DFT results

Q: What does DFT (PBE) give for a nanosheet of In$_{6}$S$_{5}$Te (remark: doubtful: it includes the strain energy of another functional's geometry)?
A: The mixing energy relative to isostructural InTe and InS sheets is 7.045 meV/atom.